Simulation summary

At the r2SCAN meta-GGA level, diffusion of interstitial Re in TiAlN2 in I41/amd (an ordered alloy) shows a QTAIM (Bader) net atomic charge of Re at the saddle point of 0.11 e, a μ(Re) at the transition state of 0 μB, a defect relaxation volume in the saddle-point configuration of 26.1 Å3, a closest Re-N contact in the saddle-point configuration of 1.95 angstrom, a closest Re-Al contact in the saddle-point configuration of 2.08 angstrom and a closest Re-Ti contact in the saddle-point configuration of 2.20 angstrom.
According to r2SCAN meta-GGA, interstitially incorporated Re in amorphous Ru50Zr50 (relaxed from the largest voids, mean over sites) (remark: a learned potential made the glass) has a Bader charge of Re at the saddle point of the lowest-barrier hop of -1.17 e, a Bader volume of Re at the saddle point of the lowest-barrier hop of 22.9 Å3, a magnetic moment of Re at the saddle point of the lowest-barrier hop of 0 μB and a distance from Re to its nearest atom at the easiest hop's saddle of 2.42 angstrom.